rev-vdW-DF2 run on CH2C(O)CHC(CH2)O adsorbed on Rh(111) precovered with 6.0 O per nm², 1.01 nm² cell finished: shortest bond from adsorbate C to surface Rh = 2.13 Å, shortest bond from adsorbate O to surface Rh = 2.06 Å, longest C-C bond length within the adsorbate = 1.47 Å, longest C-O bond length within the adsorbate = 1.32 Å